Computed values

the metathesis reaction MoO2Br2 + AlH(CH3)2 → MoH(O)2Br + Al(CH3)2Br in the gas phase was studied in ωB97M-V//ωB97X-D3(BJ) (remark: not checked against measurements), where its ΔH_r(T = 298 K) equals -45.8 kJ/mol, its Gibbs free energy of reaction at 100 °C and 1 bar equals -49.5 kJ/mol, its Gibbs free energy of reaction at 200 °C and 1 bar equals -50.6 kJ/mol, its Gibbs free energy of reaction at 300 °C and 1 bar equals -51.7 kJ/mol and its Gibbs free energy of reaction at 400 °C and 1 bar equals -52.8 kJ/mol.
the gas-phase reaction SiMe3(NC4H8) + NH3 → SiMe2(NH2)(NC4H8) + CH4 (NC4H8: pyrrolidino) was studied in r2SCAN-D4//PBE0-D3(BJ), where its 298 K reaction enthalpy equals -65.5 kJ/mol.
Within r2SCAN-D4//PBE0-D3(BJ), the gas-phase reaction Mo(NEt2)6 → MoH(NEt2)5 + EtN=CHMe (remark: not checked against measurements; a species has a lower, rearranged form) is found to have a 298 K reaction enthalpy of 116.9 kJ/mol.
Within ωB97M-V//PBE0-D3(BJ), the gas-phase reaction WOBr → WO + Br (remark: not checked against measurements; spin-orbit coupling is treated only roughly; a ground state's spin is unsure) is found to have a ΔH_r(T = 298 K) of 362.1 kJ/mol.
the gas-phase reaction Cu(thd)2 + H2 → CuH(thd) + Hthd (thd: 2,2,6,6-tetramethyl-3,5-heptanedionato) was studied in r2SCAN-D4//PBE0-D3(BJ) (remark: not checked against measurements), where its 298 K reaction enthalpy equals 146.3 kJ/mol.
the gas-phase reaction Nb(NEtMe)5 + H2O → Nb(NEtMe)4(OH) + HNEtMe was studied in r2SCAN-D4//PBE0-D3(BJ) (remark: not checked against measurements), where its 298 K reaction enthalpy equals -54.0 kJ/mol.
the gas-phase reaction OCHNCO → NHCO + CO was studied in optB88-vdW//PBE0-D3(BJ) (remark: not checked against measurements), where its ΔH_r(T = 298 K) equals 24.5 kJ/mol.
the gas-phase reaction GeMe3(NiPr2) → GeMe3(NHiPr) + propene was studied in ωB97M-V//PBE0-D3(BJ) (remark: not checked against measurements), where its 298 K reaction enthalpy equals 59.2 kJ/mol, its reaction free energy at 298 K and 1 bar equals 0.0 kJ/mol, its reaction free energy at 500 K and 1 bar equals -41 kJ/mol and its reaction free energy at 700 K and 1 bar equals -80 kJ/mol.
the gas-phase reaction GaH2Et → GaH + C2H6 was studied in CCSD(T)//PBE0-D3(BJ) (remark: not checked against measurements), where its 298 K reaction enthalpy equals 37.3 kJ/mol.
Within r2SCAN-D4//PBE0-D3(BJ), the gas-phase reaction Bi(NEt2)3 → Bi(NHEt)(NEt2)2 + C2H4 (remark: not checked against measurements) is found to have a 298 K reaction enthalpy of 78.5 kJ/mol.
the gas-phase reaction Ti(MeCp)(NMe2)3 → Ti(MeCp)H(NMe2)2 + MeN=CH2 was studied in ωB97M-V//PBE0-D3(BJ) (remark: not checked against measurements), where its 298 K reaction enthalpy equals 161.2 kJ/mol, its reaction free energy at 298 K and 1 bar equals 110 kJ/mol, its reaction free energy at 500 K and 1 bar equals 73 kJ/mol and its reaction free energy at 700 K and 1 bar equals 36 kJ/mol.
the gas-phase ligand exchange MoH2Cp2 + AlI3 → MoHCp2I + AlHI2 was studied in PW6B95-D3(BJ)//ωB97X-D3(BJ) (remark: not checked against measurements), where its ΔH_r(T = 298 K) equals 47.0 kJ/mol.
the gas-phase reaction CH3CH(CH3)CH2CH(CH3)CH3 → CH3CH(CH2)CH3 + CH3CHCH3 was studied in RPBE//PBE0-D3(BJ), where its ΔH_r(T = 298 K) equals 292.3 kJ/mol.
the gas-phase reaction Si(CH3)3(N(CH3)2) → Si(CH2)(CH3)(N(CH3)2) + CH4 was studied in rev-vdW-DF2//PBE0-D3(BJ) (remark: not checked against measurements), where its ΔH_r(T = 298 K) equals 183.9 kJ/mol.
the homogeneous gas-phase protolytic reaction between Rh(CH2CHCH2)(CO)2 and HI producing RhI(CO)2 and CH3CHCH2 was studied in PW6B95-D3(BJ)//ωB97X-D3(BJ) (remark: the same calculation in ωB97M-V missed its lab check on transition metals' reaction enthalpies), where its ΔH_r(T = 298 K) equals -5.4 kJ/mol.
the gas-phase reaction Zr(NEtMe)4 + H2O → Zr(NEtMe)3(OH) + HNEtMe was studied in ωB97M-V//PBE0-D3(BJ) (remark: not checked against measurements), where its 298 K reaction enthalpy equals -69.0 kJ/mol, its reaction free energy at 298 K and 1 bar equals -81 kJ/mol, its reaction free energy at 500 K and 1 bar equals -92 kJ/mol and its reaction free energy at 700 K and 1 bar equals -103 kJ/mol.
the gas-phase reaction SbH2(OtBu) → SbH + tBuOH was studied in PBE0-D3(BJ) (remark: not checked against measurements), where its 298 K reaction enthalpy equals 86.2 kJ/mol and its entropy of reaction, ΔS_rxn (T = 298 K, P = 1 bar) equals 144 J/(mol K).
the homogeneous gas-phase protolytic reaction between AlF3 and HCOOH producing Al(HCOO)F2 and HF was studied in r2SCAN-D4//ωB97X-D3(BJ), where its ΔH_r(T = 298 K) equals -36.7 kJ/mol.
Within PW6B95-D3(BJ)//ωB97X-D3(BJ), the addition reaction MoO2Cl2 + HI → MoO(OH)Cl2I in the gas phase (remark: not checked against measurements) is found to have a ΔH_r(T = 298 K) of -2.5 kJ/mol.
the gas-phase reaction La(iPr-amd)3 + H2O → La(OH)(iPr-amd)2 + HiPr-amd (iPr-amd: N,N'-diisopropylacetamidinato) was studied in PBE0-D3(BJ) (remark: not checked against measurements), where its 298 K reaction enthalpy equals 21.7 kJ/mol and its entropy of reaction, ΔS_rxn (T = 298 K, P = 1 bar) equals 83 J/(mol K).
the gas-phase reaction CH2CHCHCHCCH → CH2CCHCHCCH + H was studied in optB88-vdW//PBE0-D3(BJ), where its ΔH_r(T = 298 K) equals 382.5 kJ/mol.
Within PBE0-D3(BJ), the gas-phase reaction VO(OiPr)3 + HF → VOF(OiPr)2 + iPrOH (remark: not checked against measurements) is found to have a 298 K reaction enthalpy of -18.3 kJ/mol and an entropy of reaction, ΔS_rxn (T = 298 K, P = 1 bar) of 66 J/(mol K).
the gas-phase reaction Bi(NEtMe)3 + NH3 → Bi(NH2)(NEtMe)2 + HNEtMe was studied in ωB97M-V//PBE0-D3(BJ) (remark: not checked against measurements), where its 298 K reaction enthalpy equals 4.9 kJ/mol, its reaction free energy at 298 K and 1 bar equals -7 kJ/mol, its reaction free energy at 500 K and 1 bar equals -17 kJ/mol and its reaction free energy at 700 K and 1 bar equals -27 kJ/mol.
the gas-phase reaction CH2CHCHCH2 → CH2CHCHCH + H was studied in CCSD(T)//PBE0-D3(BJ) (remark: not checked against measurements), where its ΔH_r(T = 298 K) equals 466.6 kJ/mol.
Within PBE0-D3(BJ), the gas-phase reaction CH3CH(CH3)NCH2 → CH3CHCH3 + CH2N (remark: not checked against measurements) is found to have a ΔH_r(T = 298 K) of 292.5 kJ/mol and a ΔS_reaction (T = 298 K, P = 1 bar) of 191 J/(mol K).
Within PW6B95-D3(BJ)//ωB97X-D3(BJ), the gas-phase protolysis Rh(acac)(cod) + HI → Rh(cod)I + Hacac (Hacac: acetylacetone (enol), acac: acetylacetonate, cod: 1,5-cyclooctadiene) (remark: the same calculation in ωB97M-V missed its lab check on transition metals' reaction enthalpies) is found to have a ΔH_r(T = 298 K) of 16.4 kJ/mol.
Within PW6B95-D3(BJ)//ωB97X-D3(BJ), the gas-phase reaction Mo(cyclo[CH2CHCHCHCHCHCH])(CO)2 + cyclo[NHSiH2NHSiH2] → MoH(cyclo[CH2CHCHCHCHCHCH])(cyclo[NSiH2NHSiH2])(CO)2 (second reactant: a molecular model of a silazane ring of two Si; surface modeled: silicon nitride) (remark: not checked against measurements; a structure keeps a stray imaginary mode) is found to have a ΔH_r(T = 298 K) of -47.2 kJ/mol.
the gas-phase reaction Al(C2H5)2Cl → AlH(C2H5)Cl + C2H4 was studied in PBE0-D3(BJ) (remark: the same calculation in ωB97M-V missed its lab check), where its ΔH_r(T = 298 K) equals 138.9 kJ/mol and its ΔS_reaction (T = 298 K, P = 1 bar) equals 151 J/(mol K).
the gas-phase reaction Sn(iPr)(NMe2)3 + H2O → Sn(NMe2)3(OH) + C3H8 was studied in ωB97M(2)//PBE0-D3(BJ) (remark: not checked against measurements), where its 298 K reaction enthalpy equals -47.7 kJ/mol.
the gas-phase reaction HfBr4 → HfBr3 + Br was studied in CCSD(T)//PBE0-D3(BJ) (remark: not checked against measurements), where its ΔH_r(T = 298 K) equals 436.4 kJ/mol.
Within ωB97M-V//PBE0-D3(BJ), the gas-phase reaction Rh(C2H4)2Cp → Rh(C2H4)Cp + C2H4 (remark: not checked against measurements) is found to have a ΔH_r(T = 298 K) of 158.1 kJ/mol.
Within PBE0-D3(BJ), the gas-phase reaction TiCpH(NMe2)2 → TiCp(NMe2) + HNMe2 (remark: not checked against measurements) is found to have a 298 K reaction enthalpy of 178.0 kJ/mol and an entropy of reaction, ΔS_rxn (T = 298 K, P = 1 bar) of 201 J/(mol K).